silicon (Si), H in an interstitial position (H_i), charge -1, C3v symmetry, local vibrational mode: the 2nd highest of 2, a bend or wag of H across its bond to Si, 2-fold degenerate by DFT (r2SCAN) (remark: may depend on the cell's size and k-points) => H→D isotope shift of the defect's harmonic vibrational frequency -205.8 cm-1, ν(H)/ν(D) (harmonic, H → D at the defect) 1.377